First-principles data

We ran PET-OMAD-S (machine-learned potential) on Ga3PAs2 (P3m1) and found that its mean atomic volume is 21.8 Å³ per atom. We ran HSE06 on Ta₃Li₂ (No. 139) and found that its mean atomic volume is 17.4 Å³ per atom. We ran rVV10 on ordered Na₂Se₀.₅S₀.₅ (No. 123) and found that its theoretical band gap is 2.06 eV. When Ga₅N₂AsSb₂ (No. 8) is calculated with LDA (remark: doubtful: it includes the strain energy of another functional's geometry), the E_form is -0.15 eV per atom. When HfSiO₄ (No. 186) (keeping the TiSiO₄ lattice) is calculated with M08-SO, the theoretical minimum direct energy gap is 9.104 eV. We ran PET-MAD-S 1.6 (machine-learned potential) on In₂CuAg (No. 6) and found that its wavenumber of the lowest-lying optical phonon at the Brillouin zone centre (negative if imaginary) is 59.95 cm^-1. When Ta₂VFe₃ (No. 166) is calculated with PET-OMat-S (machine-learned potential), the second-order elastic constant C44 is 64.18 GPa, the Poisson's ratio (Hill) is 0.314, the longitudinal sound speed in the polycrystalline material is 4.876 km s⁻¹, the polycrystalline transverse sound velocity is 2.538 km s⁻¹ and the θ_D^el is 356.5 K. When BaCuZn₃ (No. 107) is calculated with vdW-DF (remark: doubtful: it includes the strain energy of another functional's geometry), the E_form is -0.20 eV per atom. When Al2PSb (Pmn21) is calculated with PET-OMAD-S (machine-learned potential), the E_form is -0.29 eV per atom. We ran PET-OMat-S (machine-learned potential) on Ca₃La₃AlGa₂Si₃ (No. 5) and found that its G_H is 30.54 GPa, its polycrystalline Young's modulus (Hill) is 76.55 GPa, its maximum zone-centre vibrational frequency of the computational cell is 320.7 cm^-1, its enthalpy of mixing ΔH_mix from the Amm2 end members CaLaGaSi and CaLaAlSi is 0.279 meV atom⁻¹, its Poisson's ratio (Hill) is 0.253 and its longitudinal sound speed in the polycrystalline material is 4.729 km s⁻¹. We ran LDA on Y₂FeZnO₆ (No. 148) (keeping the La₂FeZnO₆ lattice) and found that its magnetization M is 0.20 μB per atom. When CaScCuTe₃ (No. 11) is calculated with PET-OMat-S (machine-learned potential), the mean atomic volume is 27.6 Å³ per atom.